Calculated properties

| Crystal | Functional | Result |
|---|---|---|
| diamond (111) with mixed Cl/F/H termination (1/3 ML each) under −2.5% strain | Our DFT code (LDA) | energy change upon grafting 0.825 eV per site; ionization potential 6.10 eV; EA 1.96 eV |
| (111)-oriented silicon with 66.7% P and 33.3% Cl surface coverage at +1.2% strain | VASP (PBE) | energy change upon grafting -0.134 eV per site; ionization potential 5.51 eV; EA 5.02 eV |
| SH/Si(111) | PBEsol | energy change upon grafting -0.485 eV per site |
| Br/3C-SiC(111) (Si face, ε = −1.4%) | PBEsol | energy change upon grafting 0.312 eV per site |
| (111)-oriented germanium with 66.7% Sb and 33.3% H surface coverage at +0.7% strain | PBEsol | energy change upon grafting -0.382 eV per site |